First-principles data

DD-r2SCANH gives rhombohedral RbBaSrO6Br (R3m) (at the lattice parameters of RbBaSrO6I) a theoretical minimum direct band gap of 4.303 eV. AM05 gives hexagonal ScAl2N3 (P-6m2) ([1-100] axis strained uniaxially by +1.5%) a theoretical minimum direct band gap of 2.426 eV. PBEsol gives tetragonal K2TeBr4I2 (I4/m) ((001) in-plane biaxial strain of +1.5%) a theoretical minimum direct band gap of 2.112 eV. HSE06 predicts that rhombohedral ordered Zn0.25Cd0.75Se0.25Te0.75 (R3m) has a theoretical minimum direct band gap of 0.980 eV and a hole conductivity effective mass (directional harmonic mean) of 0.235 m0. HSE06 predicts that YScIn2N4 (I4/mmm) (at 16 GPa) has a theoretical minimum direct band gap of 1.859 eV. HISS gives cubic CaPbF6 (Fm-3m) (pressurized to 2 GPa) a theoretical minimum direct band gap of 7.317 eV. LDA (VWN) predicts that monoclinic ZnGa2SeS3 (Cm) has a theoretical minimum direct band gap of 1.425 eV. LDA predicts that In6Al2P5As3 (Cm) has a theoretical minimum direct band gap of 0.479 eV. HSE06 predicts that monoclinic KTlCu4Nb2S8 (Pm) ((100) in-plane biaxial strain of +2%) has a theoretical minimum direct band gap of 2.500 eV. LDA predicts that ScAlN2 (I41/amd) (+0.75% biaxial strain in the (001) plane) has a theoretical minimum direct band gap of 0.901 eV. HSE06 predicts that monoclinic Na2HgSiSSe3 (Cm) has a theoretical minimum direct band gap of 2.174 eV and a hole conductivity effective mass (directional harmonic mean) of 0.930 m0. evGW0@PBEsol predicts that CsHf2N3 (P-3m1) has a theoretical minimum direct band gap of 2.748 eV. N12-SX predicts that K2NiF4-type Rb2ZnF4 has a theoretical minimum direct band gap of 7.761 eV. B1WC predicts that gamma-InSe (pressurized to 1.5 GPa) has a theoretical minimum direct band gap of 1.101 eV. Measurements on InSe (rhombohedral, R3m) at ambient pressure find a smallest direct gap of 1.35 eV. HSE06 gives orthorhombic Cd3S2Te (Imm2) a theoretical minimum direct band gap of 1.410 eV. r2SCAN gives chalcopyrite ZnSiP2 ((100) in-plane biaxial strain of +1%) a theoretical minimum direct band gap of 1.661 eV. In experiments on unstrained ZnSiP2 (I-42d), the smallest direct gap is 3.03 eV (80 K, thermoreflection).